1. Be2SrAs2 (P-3m1): GLLB-SC me* 0.38 m₀
2. ordered AgBTe1.5Se0.5 (C2, no. 5): r2SCAN me* 0.24 m₀
3. ordered BaTe0.6S0.2Se0.2 (Cm, no. 8): r2SCAN (remark: doubtful) me* 0.41 m₀
4. V2YLaO8 (I-4m2, no. 119): r2SCAN me* 1.22 m₀
5. ordered ZnSe0.5Te0.5 (P3m1, no. 156): optB88-vdW me* 0.08 m₀
6. MgZn4SSe4 (R3m): PBEsol me* 0.12 m₀
7. YLaRbKTe4 (P2/m, no. 10): PBEsol (remark: doubtful) me* 0.49 m₀
8. AuAlSe2 (P42/m): r2SCAN me* 0.55 m₀
9. Al2RaH6 (R3m, no. 160): PBEsol me* 0.52 m₀
10. Al2NP (P-4m2): r2SCAN+D3(BJ) me* 0.34 m₀
11. ZnBeHgTe3 (P3m1, no. 156): r2SCAN me* 0.10 m₀
12. ordered Cs0.75Rb1.25Te (Pm, no. 6): LDA me* 0.23 m₀
13. SnPbMg2Te4 (Pmm2, no. 25): PBEsol (remark: doubtful) me* 0.24 m₀
14. ordered Sn0.5Si0.5HfO4 (C2/m, no. 12): HSE06 me* 0.41 m₀
15. BeBaAsH (P3m1, no. 156): PBEsol+D3(BJ) me* 0.78 m₀
16. ordered PbMgS1.5Se0.5 (Pmm2, no. 25): r2SCAN me* 0.47 m₀